formula  case  theory  remark  average initial-state O 1s BE shift vs. the same atoms in the defect-free cell [eV]
amorphous In-Zn oxide (In:Zn = 1:1)  12 O atoms (those within 4 Å of the defect) at an O vacancy (charge 0; the missing O was bonded to 2 In and 2 Zn; nearest metals Zn at 1.7 Å, In at 1.8 Å, In at 2.1 Å, Zn at 2.3 Å and Zn at 3.0 Å)  DFT-r2SCAN  not checked against measurements; a learned potential made the glass  0.08